DFT results

Compound & System & Functional & Remark & ΔE$_{ads}$ for the molecularly adsorbed state (negative = stable) [eV] \\
\hline
Cl-terminated α-cristobalite SiO$_{2}$(101) (4.9 Cl/nm²) & bis(ethylbenzene)molybdenum adsorbed, 1.63 nm² cell & ωB97M-V//r2SCAN+rVV10 & not checked against measurements & -0.76 \\
bare Cu(111) & pentakis(dimethylamido)tantalum adsorbed on a full inhibitor layer of aniline (bound by aniline → C6H6N* + ½ H2; 5.4 per nm²), 1.48 nm² cell & r2SCAN+rVV10 & not checked against measurements & -0.63 \\
bare (100) face of TiN & Mo(CO)6 adsorbed on a full inhibitor layer of (dimethylamino)dimethyl(octyl)silane (bound by SiMe2(nOct)(NMe2) → SiC12H28N* + ½ H2; 1.1 per nm²), 1.78 nm² cell & r2SCAN+rVV10 & not checked against measurements & -1.20 \\
amorphous HfO$_{2}$ with 6.7 OH/nm² & HfCl4 adsorbed on a full inhibitor layer of 1,3-dimethylimidazol-2-ylidene (bound by IMe + H* → C5H9N2*; 0.8 per nm²), 1.19 nm² cell & ωB97M-V//r2SCAN+rVV10 & not checked against measurements; one patch of a glass that a learned potential made & -3.44 \\
bare (110) face of tungsten & HfCl4 adsorbed on a full inhibitor layer of butanethiol (bound by BuSH → C4H9S* + ½ H2; 6.1 per nm²), less one molecule per cell,, 1.48 nm² cell & rev-vdW-DF2//r2SCAN+rVV10 & not checked against measurements; the reference layer relaxed to a lower form & -0.37 \\
bare (110) face of molybdenum & H2O adsorbed on a full inhibitor layer of pyridine (bound by pyridine → C5H4N* + ½ H2; 4.6 per nm²), 1.54 nm² cell & rev-vdW-DF2//r2SCAN+rVV10 & r2SCAN+rVV10 missed its lab check on layers' densities and losses & -0.26 \\
amorphous Al$_{2}$O$_{3}$ with 7.2 OH/nm² & GaCl3 adsorbed on a full inhibitor layer of aniline (bound by aniline + OH* → C6H6N* + H2O; 4.5 per nm²), 1.11 nm² cell & optB88-vdW//r2SCAN+rVV10 & not checked against measurements; one patch of a glass that a learned potential made; the slab has a lower form & -0.64 \\
bare (0001) face of ruthenium & hydridodimethylaluminium adsorbed, 1.01 nm² cell & RPBE//r2SCAN+rVV10 & not checked against measurements & -1.30 \\
amorphous Si$_{3}$N$_{4}$, surface groups: 4.3 NH$_{2}$/nm² + 4.3 NH/nm² & H2O adsorbed on a full inhibitor layer of 1,2,4-triazole (bound by triazole + NH2* → C2H2N3* + NH3; 3.4 per nm²), 1.16 nm² cell & rev-vdW-DF2//r2SCAN+rVV10 & r2SCAN+rVV10 missed its lab check on layers' densities and losses; one patch of a glass that a learned potential made; the slab has a lower form & -0.71 \\